r2SCAN on HSE06 geometries run on monoclinic ZrO2 in P21/c, Cl on O's site next to Mg on Zr's site, charge -2, spin 1/2, on the O site with 3 Zr at a mean 2.09 Å, about C1 symmetry, nucleus: Zr with 7 O at 2.03 to 2.28 Å, 3.98 Å from the atom with the most spin (remark: hardly checked against measurements for such a metal; the orbital term is left out, and may be large; the isotropic part lacks core polarization; in a test radical the isotropic part was over 25% off the all-electron value) finished: b(⁹¹Zr) (axial hf coupling, A∥ = a + 2b) = 0.95 MHz